Calculated properties

Q: What does BEEF-vdW give for Pt7Ni2 (P-31m) (at 2.5 gigapascals)?
A: The density of electronic states g(E) within roughly 0.2 eV on either side of the Fermi level is 1.567 states/eV per atom, the spin polarization near the Fermi level is -47.07 % and the max. atomic spin moment m_s is 0.928 μ_B.

Q: What does r2SCAN meta-GGA give for NbNi2 (P6/mmm)?
A: The density of electronic states g(E) within roughly 0.2 eV on either side of the Fermi level is 1.355 states/eV per atom and the mean Fermi velocity ⟨v_F⟩ is 3.226 10⁵ m/s.

Q: What does WC give for Zr6PtPd (Pm-3)?
A: The density of electronic states g(E) within roughly 0.2 eV on either side of the Fermi level is 1.207 states/eV per atom.

Task: estimate the mBEEF result for MgCu2Sn (Fm-3m).
Answer: density of electronic states g(E) within roughly 0.2 eV on either side of the Fermi level 0.247 states/eV per atom and mean Fermi velocity ⟨v_F⟩ 9.197 10⁵ m/s

Task: estimate the r2SCAN+SOC result for BaCu3In (I4mm).
Answer: density of electronic states g(E) within roughly 0.2 eV on either side of the Fermi level 0.412 states/eV per atom

Task: estimate the DFT (PBEsol) result for GaAl3N3As (P3m1).
Answer: density of electronic states g(E) within roughly 0.2 eV on either side of the Fermi level 0.140 states/eV per atom

Task: estimate the r2SCAN meta-GGA result for BaCuGaSi2 (I-4m2).
Answer: density of electronic states g(E) within roughly 0.2 eV on either side of the Fermi level 0.198 states/eV per atom

Q: What does DFT-LDA give for MgTiZnPt (F-43m)?
A: The density of electronic states g(E) within roughly 0.2 eV on either side of the Fermi level is 0.498 states/eV per atom and the mean Fermi velocity ⟨v_F⟩ is 2.887 10⁵ m/s.